Calculated properties

Compound  Symmetry  Case  Functional  Remark  Result
Pd2AgZn  Fm-3m  -  PET-OMAD-S (machine-learned potential)  without LO-TO splitting  highest-frequency Γ mode without LO–TO splitting 203 cm^-1
MoNi5  Cmmm  at 4 GPa  PET-OMAD-S (machine-learned potential)  without LO-TO splitting  highest-frequency Γ mode without LO–TO splitting 285 cm^-1
Cs2KAg3C6  C2/m  -  DFT-r2SCAN  -  average high-frequency dielectric constant 3.146; static refractive index n(0) averaged over directions 1.774
Mg2CaBN3  P63/mmc  -  DFT-r2SCAN  -  lowest optical phonon frequency at Γ (imaginary shown as negative) 44.97 cm^-1
BeSe  P42/mnm  -  DFT-r2SCAN  -  elastic modulus C33 162.6 GPa; elastic modulus C44 45.78 GPa; Poisson's ratio (Hill) 0.278; longitudinal sound speed in the polycrystalline material 5.561 km s⁻¹; shear sound speed (polycrystalline) 3.083 km s⁻¹; elastic Debye temperature θD 389.7 K
TaNi2  P6/mmm  -  DFT-r2SCAN  -  DOS near EF (about ±0.2 eV) 1.229 states/eV per atom; avg. Fermi velocity vF 3.489 10⁵ m/s
AlSBr  P3m1  -  DFT (LDA)  doubtful: it includes the strain energy of another functional's geometry  ΔEf -1.31 eV/atom
Mg3Ir2PdIn3  P-62m  -  DFT (LDA)  -  ΔEf -0.35 eV/atom
Hf2VNbN4  P3m1  on the lattice of Hf2TaNbN4  rev-vdW-DF2  -  DOS near EF (about ±0.2 eV) 0.401 states/eV per atom
CsZn4P3  P4/mmm  +2.4% uniaxial strain along [001]  HSEsol  -  calculated bandgap energy 0.92 eV
SnCdHgZnS4  Pm  -  DFT-r2SCAN  -  ΔEf -0.55 eV/atom
LiCdPTe4  I-4  -0.8% uniaxial strain along [110]  DFT (LDA)  -  calculated bandgap energy 0.34 eV
SrCdCu4O6  Pmm2  +3.6% biaxial strain in the (001) plane  DFT-PBEsol  -  DOS near EF (about ±0.4 eV) 0.317 states/eV per atom; strain energy Es 22.28 meV/atom; mean in-plane normal stress in the tension-positive convention 8.265 GPa
BaSr2O3  Immm  -  DFT (LDA)  -  elastic Debye temperature θD 387.9 K
Ba2AlTaO6  Fm-3m  -  DFT-PBEsol  -  static dielectric constant 23.6
Y2Pt3PdSi2  P3m1  on the lattice of Y2Pt3PdGa2  TPSS  -  DOS near EF (about ±0.2 eV) 0.448 states/eV per atom
B19 WIr  -  -2.25% biaxial strain in the (010) plane, other dimensions held  DFT-PBEsol  -  lowest optical phonon frequency at Γ (imaginary shown as negative) 114.7 cm^-1
Hf2V2W3  R-3m  -  DFT-PBEsol  -  resistivity ρ at 300 K 35.3 uOhm cm
TiPt2Se4Te2  P-3m1  -1% uniaxial strain along [11-20]  r²SCAN+D3(BJ)  without LO-TO splitting  highest-frequency Γ mode without LO–TO splitting 281 cm^-1
MgCdZnO3  Cm  -  DFT-HSE06  -  atomic volume 13.2 Å3/atom
Sr4PbO5  I4  -  DFT-r2SCAN  -  calculated bandgap energy 3.15 eV
ordered Sc0.4Ga0.2Al0.4N  R3m  -  DFT-PBEsol  -  elastic modulus C33 519.7 GPa; elastic modulus C44 134.7 GPa; Poisson's ratio (Hill) 0.229; longitudinal sound speed in the polycrystalline material 9.458 km s⁻¹; shear sound speed (polycrystalline) 5.610 km s⁻¹; elastic Debye temperature θD 868.2 K
SrGaN  P4/nmm  -  DFT-PBEsol  -  ΔEf -0.66 eV/atom
V3Mo2  R-3m  -  DFT-PBEsol  -  atomic volume 13.8 Å3/atom